r2SCAN+rVV10 run on bare α-quartz SiO2(0001), closed by siloxane bridges, gain peak (mostly the rock of CH3 bonded to N; the 3rd highest in wavenumber of 3 such) in the infrared difference spectrum (after less before, reacting groups only, field normal to the surface, 20 cm-1 line width) of the step Hf(NEtMe)4 → Hf(NEtMe)3* + NEtMe*, cell area 1.4 nm² (remark: such values missed their lab check in r2SCAN+rVV10; the product may have lower forms) finished: harm. freq. = 1099 cm⁻¹
r2SCAN+rVV10 run on clean Si(001)-2×1, band of the antisymmetric Si-H stretch of SiH3 bonded to Ge (2 modes per cell) at the reacting site after the step SiH4(g) → SiH3* + H* (at neighbouring atoms of two dimers in one row (bare Si and bare Ge)), 2.4 nm² cell (remark: the product may have lower forms) finished: intensity-weighted mean harmonic frequency = 2226 cm⁻¹, anharmonic vibrational frequency in the Morse approximation = 2149 cm⁻¹, ν̃_harm with H replaced by ²H = 1609 cm⁻¹